Simulation summary

The reaction Ru(tmm)(CO)3 → Ru(tmm)(CO)2* + CO (Ru(tmm)(CO)3 = tricarbonyl(trimethylenemethane)ruthenium) at a full inhibitor layer of butylphosphonic acid (bound by BuPO3H2 + OH* → PC4H10O3* + H2O; 0.7 per nm²) on methylated amorphous SiO2 (a model of SiOCH), with 2.8 Si-CH3 and 1.4 OH per nm² (1.45 nm² cell) was studied in r²SCAN+rVV10 (remark: one patch of a glass that a learned potential made; the slab may have a lower form), where its Bader charge of the reacting O atom at the transition state equals -1.67 e, its Bader charge of the reacting Ru atom at the transition state equals 0.85 e and its Bader charge of the reacting C atom at the transition state equals 1.18 e.